DFT results

1. rhombohedral InGaNSb [R3m]: r²SCAN E_form 0.04 eV atom⁻¹
2. tetragonal CaCuHfO4 [I4mm]: SevenNet-l3i5 (machine-learned potential) E_form -2.42 eV atom⁻¹
3. monoclinic MgSn3O4 [Cm]: PBE+D3 (remark: doubtful: it includes the strain energy of another functional's geometry) E_form -1.44 eV atom⁻¹
4. rhombohedral ErNbC2 [R-3m]: GGA-PBEsol E_form -0.47 eV atom⁻¹